formula; space group; system; method; plasma frequency ωp of the free electrons [eV]
YSbTe; #129; -; r2SCAN, from the optical spectrum; 4.12
BaIr2P2; I4/mmm; wavelength: 633, thickness: 10; PBEsol, from the optical spectrum; 4.33
MgAgAl; #38; -; r2SCAN, from the optical spectrum; 4.46
BaOs₂B₂; #139; wavelength: 633, thickness: 10; PBEsol, from the optical spectrum; 3.57
SrZn2; P6/mmm; -; r2SCAN, from the optical spectrum; 6.01
LuS₃; #63; -; r2SCAN+rVV10, from the optical spectrum; 6.95
ThGa2; I41/amd; -; r2SCAN+rVV10, from the optical spectrum; 2.02
Th3InC; Pm-3m; wavelength: 450, thickness: 10; PBEsol, from the optical spectrum; 4.32
Ni₃S₈; #148; wavelength: 633, thickness: 200; r2SCAN, from the optical spectrum; 2.65
BaBi₄Sb₃; #221; -; r2SCAN, from the optical spectrum; 4.74
B2 HfRh; -; -; r2SCAN, from the optical spectrum; 7.09
ScSn₃; #63; wavelength: 633, thickness: 10; PBEsol, from the optical spectrum; 4.68